hydroxylated monoclinic ZrO2(001), with 7.5 bridging OH per nm², after adsorbing 0.9 HCl per nm², 1.07 nm² cell / r²SCAN+rVV10 / mean Bader charge (added Cl bonded to 1 Zr) -0.74 e / mean Cl-Zr bond length (added Cl bonded to 1 Zr) 2.608 Å
aqueous cleavage of the B-O bond of [BF3-OH]⁻ by HF with H3O⁺, reactants plus 3 explicit H2O, preformed etchant complex conc. 1 M, direct non-adduct route / ωB97M-V/C-PCM//B3LYP-D4 (remark: this method missed its lab check) / Gibbs energy barrier at 25 °C (largest rise from the reactants or any minimum reached first) 76.6 kJ/mol / log10 of the Eyring rate per bond in s⁻¹ (25 °C, 1 mol/L of preassociated etchant) -0.6
B1 MgO, nitrogen–hydrogen defect pair (N_{O}–H_{i}), charge +1, spin 1/2, about Cs symmetry, nucleus: Mg with 1 H at 1.94 Å, 5 O at 1.96 to 2.14 Å and 1 N at 2.29 Å, 2.29 Å from the atom with the most spin, mean of 2 alike / PBEsol on HSE06 geometries / quadrupole coupling eQVzz/h of ²⁵Mg 1.77 MHz / net spin on the atom (in its Voronoi cell) 0.004 electrons
amorphous InGaZnO4 with a surface OH density of 6.9 nm⁻², band of the Ga-O stretch of OH bonded to Ga (the lower in wavenumber of 2 such; one mode per cell) at the reacting site before the step O-H* + TiCl4 → O-TiCl3* + HCl, 1.2 nm² surface cell / PBEsol (remark: one small patch, and a learned potential made the glass) / mean length of the stretching bonds 1.829 Å
HfN (Fm-3m), suspended (110)-oriented film, 1.12 nm in thickness,, 7-layer slab / r2SCAN (remark: magnetic here, unlike the bulk, perhaps spuriously) / largest atomic magnetic moment 0.36 μB / lowest atomic magnetic moment (negative if opposed to the largest) -0.01 μB / net sum of the atomic magnetic moments (per 14-atom cell) 0.75 μB
protolytic elimination of HF from TiF4 + CH3CH2OH to form Ti(CH3CH2O)F3 in the gas phase / ωB97X-D3(BJ) / Ti-O distance (new bond in the first product) 1.74 Å / Ti-O Mayer bond order (new bond in the first product) 1.09 / Hirshfeld charge on the Ti in the first product 0.76 e / H-F distance (new bond in the second product) 0.93 Å / H-F Mayer bond order (new bond in the second product) 0.97
ZrS2-supported ZrSSe layer (Se-Zr-S upward) in AbC CaB registry, stacking written from the bottom layer up, anion sites capitalized, lattice mismatch fully accommodated by strain / r²SCAN+rVV10 (remark: not checked against measurements) / energy relative to AbC AbC stacking 78.14 meV per unit cell / interlayer spacing between the facing atomic planes 3.638 Å / electrostatic potential step (vacuum above minus below) 73.1 mV
Cl diffusion into the Si-terminated C54-TiSi2(111) surface, axes a < b < c, 1.5 Cl atoms/nm², from its most stable site on the surface to that 2.15 to 4.3 Å deep / r²SCAN+rVV10 on rescaled rev-vdW-DF2 geometries (remark: not checked against measurements; the clean surface is partly reconstructed; the saddle leads to a state with a displaced host atom) / overall barrier (without zero-point energy) 5.28 eV